## (Nd, H) co-doped rutile TiO2 (1 Ti-site Nd and 1 interstitial H in 16 f.u.), space group P1, fully optimized lattice, most stable atomic arrangement found
r2SCAN+rVV10 results
remark: not checked against measurements; the rutile cell is partly reconstructed; the rutile cell can't hold a distortion that may lower it
effective co-ordination number of neodymium: 6.1
maximum Nd displacement from the ideal position: 0.41 Å
maximum O displacement from the ideal position: 0.53 Å
mean H–X distance (X = bonded atom): 0.984 Å
minimum H bond distance d_min: 0.984 Å
effective co-ordination number of hydrogen: 1